With transition-state theory on r²SCAN+rVV10, we obtain for the reaction [C4H9S]* + TiI4 → I* + [C4H9S]TiI3 at a full inhibitor layer of butanethiol (bound by BuSH → C4H9S* + ½ H2; 6.1 per nm²), less one molecule per cell, on bare (111) face of copper (1.48 nm² cell, gas at 10 Pa) (remark: not checked against measurements; from a constrained structure, not a true saddle; the separated products may be too high; the top may be a constrained point on the way into the layer; with estimated vibrations) a log10 of the net rate per site in s⁻¹, ignoring competing reactions (250 °C) of -7.4, a log10 of the net rate per site in s⁻¹, ignoring competing reactions (400 °C) of -5.9 and a log10 of the net rate per site in s⁻¹, ignoring competing reactions (550 °C) of -4.9.
With transition-state theory on rev-vdW-DF2//r²SCAN+rVV10, we obtain for the reaction Ru(tmm)(CO)3 → C7H5O3Ru* + H* (by C-H scission; Ru(tmm)(CO)3 = tricarbonyl(trimethylenemethane)ruthenium) at a full inhibitor layer of butylphosphonic acid (bound by BuPO3H2 → PC4H10O3* + ½ H2; 5.7 per nm²), less one molecule per cell, on bare Ru(0001) (1.57 nm² cell, gas at 10 Pa) (remark: not checked against measurements; assumes that the H is carried off; the reference layer relaxed to a lower form; the top may be a constrained point on the way into the layer; with estimated vibrations) a log10 of the net rate per site in s⁻¹, ignoring competing reactions (150 °C) of -23.2, a log10 of the net rate per site in s⁻¹, ignoring competing reactions (250 °C) of -19.0 and a log10 of the net rate per site in s⁻¹, ignoring competing reactions (350 °C) of -16.2.